{"compound": "cubic Mo", "space_group": "Im-3m, cubic", "system": "random substitution of molybdenum by bromine, 6.0 per 100 lattice sites", "method": "DFT-PBEsol", "minimum Br–Br nearest-neighbor distance [angstrom]": 2.96, "minimum Br–Mo nearest-neighbor distance [angstrom]": 2.47, "minimum Mo–Mo nearest-neighbor distance [angstrom]": 2.59}